Computed values

m-hafnium oxide, substitutional strontium on the hafnium site neighboring interstitial hydrogen, spin-polarized, total moment 1 μB at charge state -2 and 0 μB at charge state -3 by HISS (remark: one charge is never the lowest (negative U); the pair isn't bound at some charges; one vibration describes it poorly; the host also self-traps holes; such values missed their lab check) -> PL band width W(0 K) for hole capture by the -3 state 0.53 eV
wurtzite GaN (P63mc), Sc on Ga's site next to interstitial H, net spin 1 μB at charge 0 and 0 μB at charge -1 by HSE06 hybrid DFT (remark: one charge is never the lowest (negative U); the pair isn't bound at some charges; such values missed their lab check) -> PL band width W(0 K) for hole capture by the -1 state 0.42 eV